crystal  symmetry  case  method  remark  formation energy [eV]
Pt2CoIrLa6  R3  neutral Pt self-interstitial (Pt_i), 30-atom supercell, referenced to the pure elements  r²SCAN+rVV10  -  -2.04
TiCoAl4  Amm2  neutral Al-on-Co antisite, 36-atom cell, from the pure elements  optB88-vdW  doubtful: it includes the strain energy of another functional's geometry  0.96
AlGaIn2O6  P1  neutral vacant O site (Va_O) (site 2 of 6), 30-atom supercell, referenced to the pure elements  MACE-MPA-0 (machine-learned potential)  -  4.40
AgCuBiO4  Imma  neutral Bi interstitial, 28-atom cell, from the pure elements  DFT (LDA)  doubtful: it includes the strain energy of another functional's geometry  -3.30
Sn2Ge5Si9  P1  neutral Sn vacancy (next to 1 Ge and 3 Si), 32-atom cell, from the pure elements  DFT-r2SCAN  -  1.87
AgKCsSb  Ama2  neutral antisite Ag on the K sublattice (Ag_K), 32-atom supercell, referenced to the pure elements  DFT-PBEsol  -  1.60
dibismuth triselenide  P2_1/m  neutral vacant Bi site (Va_Bi) (site 1 of 2), 40-atom simulation cell, Se-rich chemical potentials  DFT-HSE06  doubtful: it includes the strain energy of another functional's geometry  1.43
Ge3SSeTe  P1  neutral interstitial Li atom (Li_i), 36-atom supercell, referenced to the pure elements  DFT-r2SCAN  -  -0.52
Ga4In4Se7Te  Pm  neutral interstitial O atom (O_i), 32-atom supercell, referenced to the pure elements  r²SCAN+D3(BJ)  -  -2.31
half-Heusler PdTiGe  -  neutral vacant Pd site (Va_Pd), 48-atom supercell, referenced to the pure elements  DFT-PBEsol  -  2.23
Zn3Sc2Si  Fmmm  neutral vacant Zn site (Va_Zn) (site 1 of 2), 36-atom supercell, referenced to the pure elements  vdW-DF2  doubtful: it includes the strain energy of another functional's geometry  0.44
ZrHf4C2N3  I4mm  neutral vacant N site (Va_N) (site 3 of 3), 50-atom supercell, referenced to the pure elements  DFT-HSE06  doubtful: it includes the strain energy of another functional's geometry  3.35